First-principles data

| Formula | Case | Method | Remark | Indium-115 quadrupolar coupling C_Q [MHz] |
|---|---|---|---|---|
| low-density amorphous structure of InGaZnO4 at 5.53 grams per cubic centimetre | In atom (bonded to 6 O at 2.09 to 2.41 Å), defect-free, melt-quenched sample 4 | HSE06 on r2SCAN geometries | such values missed their lab check, which had only other elements; a learned potential made the glass | -153 |